Computed values

Calculations on a C atom (bonded to 2 H and 2 C) of intact adsorbed Si(nPr)Cl3 on pristine Mo(110) (coverage 0.89 per nm²) with PBEsol ΔSCF on r²SCAN+rVV10 geometries (remark: its lab check passed, but had no case like this; at best metastable, as a reacted form is lower) yield a C 1s BE (vs. E$_F$, one-point calibration to experiment) of 285.25 eV. With r²SCAN, we obtain for Ta in Im$\bar{3}$m (in shear on (112) along [11-1], other stresses relaxed) a length of the most stretched Ta–Ta bond at 24.5% shear strain of 3.540 Å, a length of the most stretched Ta–Ta bond at 28% shear strain of 3.573 Å, a length of the most stretched Ta–Ta bond at 31.5% shear strain of 3.609 Å, a length of the most stretched Ta–Ta bond at 35% shear strain of 3.645 Å, a length of the most stretched Ta–Ta bond at 38.5% shear strain of 3.680 Å and a length of the most stretched Ta–Ta bond at 42% shear strain of 3.715 Å. With r²SCAN on r²SCAN+rVV10 geometries, we obtain for one triplet O2 molecule in densified a-SiO$_2$ (at one cell's bottleneck, in a ring of 9 Si and 9 O atoms, centred 2.08 Å from the nearest atom of the undisturbed glass, closest contact O to O 2.34 Å) (remark: not checked against measurements; the glass is a bond-switching model; the search can miss sites where the gas takes an electron or reacts; a lower path may be missing) a permeation barrier (highest point on the lowest-barrier path through the glass, relative to the free gas) of 1.80 eV and a migration barrier from the lowest-energy site to the highest saddle point on the most favorable path through the glass of 1.65 eV. Calculations on an N atom (in C8H21HfN2O; bonded to 2 C and Hf, and to Hf of the surface) of the adsorbed product of the step O-Hf(NEt2)3* + H2O → O-Hf(NEt2)2(OH)* + HNEt2 (earlier: Hf(NEt2)4 binds at O-H and loses NEt2 as HNEt2) on hydroxylated m-HfO$_2$($\bar{1}$11) slab with 2.3 singly coordinated and 2.3 bridge-bonded OH groups per nm² of surface (coverage 0.76 per nm²) with r²SCAN ΔSCF on r²SCAN+rVV10 geometries (remark: its lab check passed, but had no case like this; the product may have lower forms) yield a N 1s binding energy (referenced to the vacuum level of the adsorbate-free surface, calibrated to one measured line) of 403.01 eV. With r²SCAN, we obtain for a Zn atom (bonded to 4 O; 1.99 Å from the defect) at an O vacancy (charge 0; the missing O was bonded to 1 In, 1 Ga and 2 Zn; nearest metals Ga at 1.7 Å, In at 1.9 Å, Zn at 2.0 Å, Zn at 2.6 Å and Ga at 2.8 Å) in amorphous multicomponent oxide with In, Ga and Zn cations in a mole ratio of 2:1:3 (remark: not checked against measurements; a learned potential made the glass; it may ionize in a larger cell; with the core hole its sign may differ) an initial-state chemical shift of the Zn 1s binding energy from its mean in the defect-free film of 0.39 eV and a ΔE$_B$(Zn 1s, initial state) with respect to the same site in the defect-free cell of 0.12 eV. Calculations on the F–F complex ($\mathrm{F_{i}}$–$\mathrm{F_{i}}$) in Si (charge 0, C2h symmetry, local vibrational mode: the 2nd highest of 2 found about its light atoms, shared by the defect's F and F) with r²SCAN (remark: further local modes may be missing) yield a harmonic vibrational frequency of 600 cm⁻¹ and a harmonic frequency calculated in the 64-atom host supercell with one k-point of 569 cm⁻¹. Calculations on a Zn atom (bonded to 5 O; 3.38 Å from the defect) at interstitial H (charge -1; as H on metal; nearest metals Ga at 1.6 Å, Zn at 2.0 Å, Ga at 2.6 Å, Ga at 2.9 Å and Ga at 3.0 Å) in amorphous multicomponent oxide with In, Ga and Zn cations in a mole ratio of 1:3:2 with r²SCAN (remark: such values missed their lab check; a learned potential made the glass; usually not the lowest form at this charge) yield a zinc-67 quadrupolar coupling C_Q of 28.0 MHz and an asymmetry parameter η of the electric field gradient tensor of 0.34. Calculations on the AlH dissociation step on Al-terminated Al$_3$Ta(110) (AlH(a) → Al(a) + H(a)) with harmonic transition-state theory on optB88-vdW//rev-vdW-DF2 (remark: the same calculation in rev-vdW-DF2 missed its lab check on barriers) yield a log₁₀ of the forward rate constant k$_f$ (s⁻¹) at 200 °C of 12.8, a log₁₀ of the forward rate constant k$_f$ (s⁻¹) at 300 °C of 12.9, a log₁₀ of the forward rate constant k$_f$ (s⁻¹) at 400 °C of 12.9 and a log10 k$_b$ (s⁻¹ per site, unit coverages) at 300 °C of 12.0. Calculations on orthorhombic antipolar ZrO$_2$ (space group No. 61, Pbca) containing silicon on 6.25% of its cation sites (clamped to the polar phase's (111) plane at +1% biaxial strain, in its own lowest orientation, one quasi-random Zr30Si2O64 cell) with r²SCAN+rVV10 (remark: not checked against measurements; the polar phase is strongly distorted) yield a relative energy with respect to the ferroelectric Pca2_1 film of 38.8 meV per formula unit. With r²SCAN+rVV10, we obtain for a surface Zr atom (bonded to 6 O, and to O of the adsorbate; 1.6 Å below the adsorbate-free surface's top heavy atom) beside intact adsorbed Mo(CO)6 on surface-hydroxylated m-ZrO$_2$($\bar{1}$11) (4.5 OH_br/nm²) (coverage 0.75 per nm²) a length of the shortest zirconium–oxygen bond of 1.99 Å, a d$_{max}$(Zr–O) of 2.32 Å and a Zr–O(ads) bond length of 2.61 Å. Calculations on wurtzite AlN with Be on 4.17% of the cation sites and Si on 4.17% of the cation sites (stress-free, one quasi-random Al44Be2Si2N48 cell) with PBEsol (remark: not checked against measurements) yield a lattice parameter a of 3.096 Å and a c-axis lattice parameter of 4.958 Å. With r²SCAN, we obtain for a substitutional H on an O site in amorphous gallium zinc oxide (Ga/Zn = 1/1) (charge +1, with H bonded to Zn at 1.65 Å, Ga at 1.78 Å, and 2.52 Å from the nearest O) (remark: a learned potential made the glass; this method's wavenumbers just missed their lab check) a highest harmonic wavenumber of H of 1564 cm⁻¹ and a net Bader charge of H of -0.46 e. Calculations on a Ga atom (bonded to 4 O; 3.42 Å from the defect) at an O vacancy holding two H (charge +2; as one H on metal and a hydroxyl; the missing O was bonded to 3 Ga; nearest metals Ga at 1.8 Å, Ga at 1.8 Å, Ga at 2.6 Å, Ga at 3.1 Å and Ga at 3.5 Å) in amorphous-phase Ga$_2$O$_3$ with HSE06 on r²SCAN geometries (remark: such values missed their lab check; a learned potential made the glass) yield a ⁷¹Ga NMR quadrupolar coupling parameter C_Q of -22.6 MHz. Calculations on formation of the OH⁺ fragment ion via e⁻ + Pb(OH) → Pb + OH⁺ + 2e⁻ in the gas phase with PBE0-D3(BJ)//ωB97X-D3(BJ) (remark: not checked against measurements; an atom's spin-orbit lowering may be too small) yield a 0 K thermochemical limit for the reaction of 15.72 eV. Calculations on non-polar orthorhombic (Pbcn) HfO2 with In on 6.25% of the cation sites and Ta on 6.25% of the cation sites (stress-free, one quasi-random Hf28In2Ta2O64 cell) with r²SCAN+rVV10 (remark: not checked against measurements) yield an energy relative to the polar orthorhombic Pca2_1 phase of 47.7 meV per formula unit. Calculations on the loss of one F atom from adsorbed RhF$_5$ to the Rh(111) surface, leaving RhF$_4$* and F* with rev-vdW-DF2 (remark: this method puts whole depositions too far uphill) yield a reaction energy with each species adsorbed separately of -0.68 eV. Calculations on a Si dangling bond (backed by three N) with added S near the interface of SiO2 on Si3N4 (2.0 Å into the amorphous Si3N4 from interface 1) with HSE06 (remark: one site in one model; a lower structure may be missing; this method missed its lab check) yield a thermodynamic charge-state transition energy (0/-1) measured from the valence band top of amorphous Si$_3$N$_4$ of 1.49 eV. Calculations on Ir thermal ALD on Ir(111) with Ir(C$_2$H$_4$)$_2$(acac) as precursor, CH$_3$CH$_2$I as first co-reactant and H$_2$ as second co-reactant (doses: 10 Pa for 2 s then 100 Pa for 10 s then 100 Pa for 10 s, with 5 s purges, acac: acetylacetonate) with a mean-field microkinetic model on r²SCAN+rVV10//rev-vdW-DF2 (worse than guessing on published processes) (remark: this model missed its lab check; the model has no sink for the precursor's carbon, so any that stays limits growth; no sign that the precursor is stable) yield an upper bound of the ALD temperature window, 50–400 °C scan of 400 °C. Calculations on the loss of one H atom from adsorbed C$_2$H$_5$ to the Co(0001) surface, leaving C$_2$H$_4$* and H* with harmonic transition-state theory on optB88-vdW//rev-vdW-DF2 (remark: the same calculation in rev-vdW-DF2 missed its lab check on barriers) yield a log₁₀ of the forward rate constant k$_f$ (s⁻¹) at 200 °C of 11.2, a log₁₀ of the forward rate constant k$_f$ (s⁻¹) at 300 °C of 11.4, a log₁₀ of the forward rate constant k$_f$ (s⁻¹) at 400 °C of 11.6 and a log10 k$_b$ (s⁻¹ per site, unit coverages) at 300 °C of 8.1. With transition-state theory with Eckart tunneling on CCSD(T)//ωB97X-D3(BJ), we obtain for the homogeneous gas-phase protolytic reaction between SiHCl$_3$ and CH$_3$CH(CH$_3$)OH producing SiCl$_3$OCH(CH$_3$)$_2$ and H$_2$ (remark: the same calculation in ωB97M-V missed its lab check on rates) a common logarithm of the high-pressure limiting rate coefficient in cm³ molecule⁻¹ s⁻¹ at 100 °C of -31.3, a common logarithm of the high-pressure limiting rate coefficient in cm³ molecule⁻¹ s⁻¹ at 200 °C of -28.1, a common logarithm of the high-pressure limiting rate coefficient in cm³ molecule⁻¹ s⁻¹ at 300 °C of -26.0 and a common logarithm of the high-pressure limiting rate coefficient in cm³ molecule⁻¹ s⁻¹ at 400 °C of -24.4. With transition-state theory on optB88-vdW//r²SCAN+rVV10, we obtain for the reaction OH* + triazole → C2H2N3* + H2O (triazole = 1,2,4-triazole) on OH-terminated amorphous Al$_2$O$_3$ (7.2 OH nm⁻²) (1.11 nm² cell, gas at 10 Pa) (remark: r2SCAN+rVV10 missed its lab check on sticking probabilities; a lower path may exist; one patch of a glass that a learned potential made; other bonds change too; the slab has a lower form) a decadic logarithm of the reverse reaction rate constant, k in s⁻¹, at 250 °C of 11.7 and a log10 of the reactive sticking probability at 250 °C of -4.4. Calculations on an Al atom inserted into amorphous La$_2$Si$_2$O$_7$ (charge +2, Fermi level at mid-gap, mean over cells' lowest sites) with PBEsol on r²SCAN geometries (remark: not checked against measurements; a learned potential made the glass; charge or spin leaves the guest in some cells) yield a solution energy relative to bulk Al of -1.20 eV and an incorporation energy relative to an isolated Al atom of -5.01 eV. With r²SCAN-D4//ωB97X-D3(BJ), we obtain for the gas-phase dissociative electron attachment e⁻ + SnMe3(SMe) → SnMe2(SMe) + CH3⁻ (remark: not checked against measurements) a 0 K thermochemical limit for the reaction of 2.70 eV. With ωB97M-V/SMD//B3LYP-D4 with no outer waters, we obtain for [NiF(H$_2$O)$_5$]+ + F- = [NiF$_2$(H$_2$O)$_4$] + H$_2$O (aqueous) (remark: this method missed its lab check; the method's mean absolute error on like measurements is 8.1 log units) a log10 of the complex formation constant at 25 °C of 10.4 and a Δ$_r$G⦵(25 °C) of -59.4 kJ mol⁻¹. Calculations on a vacancy of O in HfSiO4 in I41/amd (net spin 1 μB at charge +1 and 0 μB at charge 0) with DD-r²SCAN (remark: one charge is never the lowest (negative U); such values missed their lab check) yield a PL FWHM (0 K, electron capture, initial charge +1) of 0.59 eV and a PL band width W(0 K) for hole capture by the 0 state of 0.60 eV. With r²SCAN, we obtain for P21/c-phase ZrO$_2$ with 3.12% of the cation sites taken by Sc and 1.56% of the anion sites taken by F (stress-free, one quasi-random Zr31ScO63F cell) (remark: not checked against measurements) a direction-averaged optical permittivity of 4.81. With RPBE//rev-vdW-DF2, we obtain for N$_2$H$_4$/Ru(0001) with 2.5 acac nm⁻² preadsorbed (1.59 nm² cell, acac: acetylacetonate) (remark: the same calculation in rev-vdW-DF2 missed its lab check on clean surfaces; the clean surface's cell may differ in width) an adsorption energy difference from the bare surface (positive if weaker) of -0.16 eV. Calculations on the gas-phase reaction Al(iPr-amd)Cl2 → Al(CH3)Cl2 + CH3CH(CH3)NC(CH3)NCHCH3 (iPr-amd: N,N'-diisopropylacetamidinate) with r²SCAN-D4//PBE0-D3(BJ) (remark: the same calculation in ωB97M-V missed its lab check on main-group barriers; the saddle lies below the separated products; a bond opens before this saddle, over an unknown barrier) yield a single-step activation enthalpy at 298 K of 235.4 kJ mol⁻¹. With scalar-relativistic r²SCAN, we obtain for an isolated Zn⁰–Hg⁰ atom pair (lowest electronic state found, relative to the separate atoms) (remark: not checked against measurements) an interatomic potential at 1.4 Å of 34.47 eV, an interatomic potential at 1.5 Å of 22.41 eV, an interatomic potential at 1.6 Å of 14.59 eV, an interatomic potential at 1.8 Å of 6.167 eV, an interatomic potential at 2 Å of 2.556 eV and an interatomic potential at 2.2 Å of 1.004 eV. With scalar-relativistic CCSD(T), we obtain for an isolated P⁰–Hg⁰ atom pair (lowest electronic state found, relative to the separate atoms) (remark: not checked against measurements) an interatomic potential at 1.8 Å of 4.326 eV, an interatomic potential at 2 Å of 1.819 eV, an interatomic potential at 2.2 Å of 0.901 eV, an interatomic potential at 2.4 Å of 0.367 eV and an interatomic potential at 2.6 Å of 0.159 eV. With harmonic transition-state theory on optB88-vdW//rev-vdW-DF2, we obtain for CH$_2$C(O)CHC(CH$_2$)O* dissociation to CH$_2$CCHC(CH$_2$)O* and O* on NiSi(010) with mixed Ni/Si termination (indexed with b < a < c) (remark: the same calculation in rev-vdW-DF2 missed its lab check on barriers) a log₁₀ of the forward rate constant k$_f$ (s⁻¹) at 200 °C of -1.2, a log₁₀ of the forward rate constant k$_f$ (s⁻¹) at 300 °C of 1.3, a log₁₀ of the forward rate constant k$_f$ (s⁻¹) at 400 °C of 3.1 and a log10 k$_b$ (s⁻¹ per site, unit coverages) at 300 °C of -5.8. Calculations on a shorted capacitor of tetragonal (P4mm) KNbO3 (001) between Co-ended CoAl(001) electrodes (17 cation planes thick, ending in NbO2, CsCl-type CoAl strained to fit the film, abrupt single-domain model, at the interface that the polarization points away from) with r²SCAN+rVV10 (remark: not checked against measurements) yield a number of contacts from film Nb to electrode Al, normalized by interface area of 6.3 per nm², a closest Nb(film)···Al(electrode) contact of 3.24 Å and an avg. contact length, film Nb to electrode Al of 3.24 Å.